Simulation summary

Within PBE+D3(BJ), a free-standing 2D crystal of alpha-PtO2 (space group P6_3mc) (2 layers) is found to have a cleavage energy Ecl of 0.48 J m⁻².
Within PBE+D4, a free-standing 2D crystal of monoclinic Bi3 Sb1 Te6 (space group Cm) (1 layer) is found to have a cleavage energy Ecl of 0.46 J m⁻².